Simulation summary

Q: What does hybrid DFT (HSE06) give for CsCl-type H4NF (under +3% shear between [110] and [001])?
A: The computed minimum direct energy gap is 8.566 eV, the E_strained − E_unstrained is 0.214 meV atom⁻¹ and the shear stress τ is 0.393 GPa.

Q: What does hybrid DFT (HSE06) give for Ca3La3As2PS3 (space group Cm)?
A: The D_calc is 4.249 g cm⁻³, the average nearest-neighbour interatomic distance is 2.946 Å, the a-axis lattice constant is 7.350 Å, the b is 12.73 Å, the unit-cell parameter c is 7.228 Å and the conventional unit cell angle β is 109.8 °.

Task: estimate the DFT (PBEsol) result for ordered In0.8Ga0.2As (space group Imm2) (-3% [100] uniaxial strain, lateral dimensions fixed).
Answer: lowest Γ-point phonon frequency excluding acoustic modes (imaginary reported as negative) 42.00 cm^-1

Q: What does PET-OMat-S (machine-learned potential) give for cubic Pb2ScNbO6 (space group Fm-3m)?
A: The average volume per atom is 14 Å³/atom.

Task: estimate the DFT (PBEsol) result for PbZnSe2 (space group I-42d) (remark: doubtful).
Answer: ⟨ε_∞⟩ 12.85 and long-wavelength refractive index n_∞ averaged over polarisation directions 3.585

Q: What does r²SCAN+D3(BJ)-ATM give for ordered Rb0.75K0.25I (space group Cmmm) (-3% (001) biaxial strain, out-of-plane dimension fixed) (remark: without LO-TO splitting)?
A: The highest Γ-point phonon frequency is 124 cm^-1.

Task: estimate the DFT (PBEsol) result for Cd2HgZnSe4 (space group P3m1).
Answer: shear modulus (VRH average) 16.56 GPa, E_VRH 45.05 GPa, single-crystal elastic constant C11 74.57 GPa, single-crystal elastic constant C12 43.71 GPa, single-crystal elastic constant C13 38.51 GPa and single-crystal elastic constant C33 92.34 GPa

Task: estimate the DFT (r2SCAN) result for TeSe3O12 (space group P2) (+4.5% shear strain between [001] and [010]).
Answer: E_strained − E_unstrained 5.621 meV atom⁻¹ and shear stress τ 3.622 GPa

Q: What does DFT (r2SCAN) give for Ti6PdIn (space group Pm-3)?
A: The ΔE_f is -0.3 eV/atom.

Q: What does DFT (r2SCAN) give for K2Al2P2S (space group C2/m)?
A: The harmonic mean of the directional hole effective masses is 0.569 m_e.

Q: What does r²SCAN+D3(BJ) give for Bi4As2Se3 (space group P-3m1) (-3% uniaxial deformation along [1-100])?
A: The E_strained − E_unstrained is 6.431 meV atom⁻¹ and the axial stress under uniaxial loading (tensile positive) is -2.413 GPa.

Task: estimate the DFT (PBEsol) result for Sr2FeO2Cl2 (space group I4/mmm).
Answer: B_0 64 GPa

Task: estimate the hybrid DFT (HSE06) result for Zn3STe2 (space group P6_3mc) (remark: doubtful: it includes the strain energy of another functional's geometry).
Answer: ΔE_f -0.7 eV/atom

Task: estimate the PET-OMat-S (machine-learned potential) result for BaMgAuGa2 (space group Imm2).
Answer: lowest Γ-point phonon frequency excluding acoustic modes (imaginary reported as negative) 59.86 cm^-1

Q: What does LDA+SOC give for Fr2KYI6 (space group Fm-3m) (remark: without LO-TO splitting)?
A: The highest Γ-point phonon frequency is 182 cm^-1.

Q: What does PET-OMat-S (machine-learned potential) give for Ta3Mo5 (space group Im-3m)?
A: The shear modulus (VRH average) is 77.14 GPa, the E_VRH is 208.1 GPa, the single-crystal elastic constant C11 is 372.1 GPa, the single-crystal elastic constant C12 is 158.6 GPa, the single-crystal elastic constant C44 is 61.93 GPa and the Poisson's ratio ν_H in the Hill approximation is 0.349.

Q: What does WC give for BaCdSn (space group P6_3mc) (remark: without LO-TO splitting)?
A: The highest Γ-point phonon frequency is 148 cm^-1.

Q: What does r²SCAN+rVV10 give for L12 PtNi3 (space group Pm-3m)?
A: The electronic density of states near the Fermi level (within about 0.4 eV) is 1.133 states/eV per atom, the spin polarization around the Fermi energy is -71.74 % and the maximum local spin moment is 0.873 μ_B.

Task: estimate the hybrid DFT (HSE06) result for Ca2MgO3 (space group P-3m1).
Answer: lowest Γ-point phonon frequency excluding acoustic modes (imaginary reported as negative) 163.5 cm^-1

Q: What does AM05 give for InAl2NP2 (space group Imm2) (remark: doubtful)?
A: The harmonic mean of the directional hole effective masses is 0.271 m_e.

Q: What does HSE03+SOC give for Au2AgAl (space group Cmmm) (with the lattice vectors of Au2AgZn)?
A: The electronic density of states near the Fermi level (within about 0.2 eV) is 0.302 states/eV per atom and the average v_F is 9.474 10⁵ m/s.

Task: estimate the MN15-L result for SrCdSn2P4 (space group I-4).
Answer: conduction-band effective mass 0.13 m_e

Task: estimate the DFT (PBEsol) result for AgTi4 (space group I4/mmm).
Answer: electronic density of states near the Fermi level (within about 0.2 eV) 1.265 states/eV per atom

Task: estimate the DFT (r2SCAN) result for geikielite (MgTiO3).
Answer: computed minimum direct energy gap 4.047 eV
When it is measured, the band gap is 3.7 eV (298 K).